We ran r2SCAN+U on the (01-11) facet of Ba$_4$Mn$_4$CrO$_4$(SO$_4$)$_7$ (space group P3, #143) and found that its surface formation energy is 0.48 J/m2.